DFT results

Calculations on CaSrNI (P6_3mc, #186) with DFT-r2SCAN yield an electron effective mass of 0.68 m_e. Calculations on CuInSn intermetallic (F-43m, #216) with DFT-PBEsol yield an electronic density of states near the Fermi level (within about 0.2 eV) of 0.366 states/eV per atom, an average electron speed at the Fermi level of 11.53 10⁵ m/s, a Hill shear modulus of 25.13 GPa, a modulus of elasticity (Hill average) of 67.60 GPa, an elastic stiffness c11 of 113.2 GPa and an elastic stiffness c12 of 52.61 GPa. Calculations on the gold copper silicide AuCu6Si (P-6m2, #187) with DFT-PBEsol yield an elastic stiffness c44 of 43.86 GPa, a ν_H of 0.362, a longitudinal wave speed c_L in a polycrystal of 4.803 km s⁻¹, a transverse acoustic velocity v_T in polycrystalline form of 2.235 km s⁻¹ and a Debye temperature (elastic) of 325.2 K. With PET-MAD-S 1.6 (machine-learned potential), we obtain for the francium rubidium silver telluride FrRbAg2Te2 (P-3m1, #164) (sheared by +1.12% between the [11-20] and [1-100] axes) a lowest zone-centre optic mode frequency (negative when imaginary) of 32.33 1/cm.